Simulation summary

According to DFT-PBEsol, the (100) face of CoS3V in P21/m, No. 11 (t_film = 5.8 Å) has a density of states within about 0.2 eV of the Fermi level of 0.921 states/eV per atom. According to DFT (r2SCAN), the (0001) face of Ag7Cu2 in R-3, No. 148 (t_film = 13.6 Å) has a density of states within about 0.2 eV of the Fermi level of 0.295 states/eV per atom. At the r2SCAN+D3(BJ)+SOC level, In substituting for Sn in AgCuHgSnS4 in I-4 (1 in 4) (remark: doubtful: it includes the strain energy of another functional's geometry) shows a substitution energy of -0.30 eV. At the r2SCAN+SOC level, Zn on the Ga site in GaN2Zr3 in P63/mmc, No. 194 (1 out of 6) shows a density of states within about 0.4 eV of the Fermi level of 0.444 states/eV per atom. According to hybrid DFT (HSE06), Te on the As site in AsBiK4Na2 in P-6m2, No. 187 (1 out of 4) has a net spin moment of the cell of 1 μB and a largest spin moment on one atom of 0.009 μB. At the DFT-PBEsol level, the (0001) surface of RuIr2Si2 in P-3m1 (10.2 Å film) shows a density of states within about 0.2 eV of the Fermi level of 0.603 states/eV per atom. At the DFT (r2SCAN) level, Al2Ga6N7P in P3m1, No. 156 shows a density of states within about 0.4 eV of the Fermi level of 0.047 states/eV per atom. According to DFT (r2SCAN), Mn on the vanadium site (site 1 of 2) in O3V2 in Ia-3, No. 206 (1 out of 16) has a density of states within about 0.4 eV of the Fermi level of 0.421 states/eV per atom, a spin polarisation near the Fermi level of 99.99 %, a net spin moment of the cell of 34 μB and a largest spin moment on one atom of 4.139 μB.